{"formula": "4H-SiC", "case": "Al_{Si}–F_{C} pair, 4H polytype, charge +1, spin 1/2, on the hexagonal site of Si and the quasi-cubic site of C, about Cs symmetry, nucleus: Si with 4 C at 1.87 to 1.91 Å, 2.89 Å from the atom with the most spin, mean of 2 alike", "xc": "r2SCAN on HSE06 geometries", "remark": "this charge is never the stable one; the isotropic part lacks core polarization", "isotropic ²⁹Si hyperfine parameter A_iso [MHz]": -27.6, "anisotropic ²⁹Si hyperfine constant b (A∥ = a + 2b) [MHz]": -1.29}
{"formula": "diamond cubic Si", "sg": "Fd3̄m", "case": "Au_{Si}–Sb_{Si} pair, charge +1, spin 1/2, about Cs symmetry, nucleus: Si with 4 Si at 2.35 to 2.37 Å, 6.07 Å from the atom with the most spin, mean of 2 alike", "xc": "PBEsol on HSE06 geometries", "remark": "the ground state is unsure; the isotropic part lacks core polarization", "isotropic ²⁹Si hyperfine parameter A_iso [MHz]": -13.6, "anisotropic ²⁹Si hyperfine constant b (A∥ = a + 2b) [MHz]": -4.08}
{"formula": "β-Si₃N₄", "case": "Rhᵢ, charge 0, spin 1/2, about C1 symmetry, nucleus: Si with 4 N at 1.73 to 1.75 Å, 2.72 Å from the atom with the most spin", "xc": "PBEsol on HSE06 geometries", "remark": "the isotropic part lacks core polarization", "isotropic ²⁹Si hyperfine parameter A_iso [MHz]": 1.99, "anisotropic ²⁹Si hyperfine constant b (A∥ = a + 2b) [MHz]": -0.45}
{"formula": "sinoite (Si₂N₂O)", "case": "C_{N}–N_{O} pair, charge +1, spin 1/2, about C1 symmetry, nucleus: Si with 3 N at 1.65 to 1.71 Å and 1 C at 1.83 Å, 1.71 Å from the atom with the most spin", "xc": "r2SCAN on HSE06 geometries", "remark": "the isotropic part lacks core polarization", "isotropic ²⁹Si hyperfine parameter A_iso [MHz]": 11.6, "anisotropic ²⁹Si hyperfine constant b (A∥ = a + 2b) [MHz]": -6.98}